Calculated properties

Crystal & System & Method & Remark & Isotropic ²⁹Si hyperfine coupling a [MHz] & Axial ²⁹Si hyperfine coupling b (A∥ = a + 2b) [MHz] \\
\hline
4H-SiC & antisite Si on the C sublattice complexed with antisite Si on the C sublattice (SiC–SiC), 4H polytype, charge +1, spin 1/2, on the hexagonal site of C and the hexagonal site of C, about Cs symmetry, nucleus: Si with 2 C at 1.81 Å and 2 Si at 2.17 Å, 2.17 Å from the atom with the most spin & PBEsol on HSE06 geometries & the isotropic part lacks core polarization & -16.9 & -20.6 \\